First-principles data

formula  symmetry  theory  result
CuAsSeTe  R-3m  rSCAN  CBM effective mass 0.11 mₑ
NaYIn2I6  R3  SevenNet-l3i5 (machine-learned potential)  E_form -1.1 eV atom⁻¹